Computed values

LiPF6 (space group Fm-3m) by r²SCAN -> lowest optical phonon frequency at Γ (imaginary shown as negative) -60.07 cm^-1
Ga2BiSbSe4Te2 (space group Cm, no. 8), at the lattice parameters of In2BiSbSe4Te2 by r2SCAN+D3(BJ) -> lowest optical phonon frequency at Γ (imaginary shown as negative) 29.19 cm^-1
VGeP (space group P4/nmm, no. 129), at the lattice parameters of TaGeP by PET-MAD-S 1.6 (machine-learned potential) -> lowest optical phonon frequency at Γ (imaginary shown as negative) 79.65 cm^-1
Ti3MoCuNi (space group I4/mmm) by EAM (force field) -> lowest optical phonon frequency at Γ (imaginary shown as negative) 80.76 cm^-1
SrLaAu2P2 (space group P-3m1, no. 164), -3.6% [11-20] uniaxial strain, lateral dimensions fixed by GGA-PBEsol -> lowest optical phonon frequency at Γ (imaginary shown as negative) 55.22 cm^-1
NbO (space group P-6m2, no. 187) by r²SCAN -> lowest optical phonon frequency at Γ (imaginary shown as negative) 289.7 cm^-1
CdN6 (space group C2, no. 5), +2.4% [100] uniaxial strain, lateral dimensions fixed by r²SCAN -> lowest optical phonon frequency at Γ (imaginary shown as negative) 49.02 cm^-1, average high-frequency dielectric constant 3.283, static refractive index n(0) averaged over directions 1.812
MgTa3C (space group Pm-3m, no. 221) by PET-MAD-S 1.6 (machine-learned potential) -> lowest optical phonon frequency at Γ (imaginary shown as negative) 128.2 cm^-1